Calculated properties

An Al-on-Zn substitution in ZnTe (zinc telluride) (in the q = +1 charge state) was studied in HSE06, where its distance between Al and its 4 nearest Te neighbours equals 2.64 angstrom and its spring constant along the Al–Te axis for each of the 4 nearest Te atoms equals 4.9 eV/Å².